| Crystal | Space group | System | Functional | Computed band gap [eV] |
|---|---|---|---|---|
| ordered Mg<sub>0.25</sub>Zn<sub>0.75</sub>Se<sub>0.25</sub>Te<sub>0.75</sub> | #8 | (010) surface plane, 8.5 Å thick layer | HSE | 2.88 |
| AlF<sub>6</sub>Fr<sub>2</sub>Tl | #225 | (110) surface plane, 6.4 Å thick layer | r2SCAN+D3(BJ) | 5.59 |
| Nb<sub>2</sub>RuSi<sub>2</sub> | #127 | (100) surface plane, 9.1 Å thick layer | HSE | 0.00 |
| InMg<sub>2</sub>N | - | (11-20) film, with a thickness of about 8 Å, orientation given in the ordered crystal's own axes | GGA-PBEsol | 0.00 |
| BaCuIr | #12 | (100) surface plane, 15.9 Å thick layer | HSE | 0.00 |
| CaO<sub>6</sub>Sr<sub>5</sub> | #12 | - | HSE | 4.84 |
| CaClCsFH | #47 | - | HISS | 5.16 |
| Ag8In2Sn | C2/m | (100) surface, 14.3 Å film | HSE | 0.00 |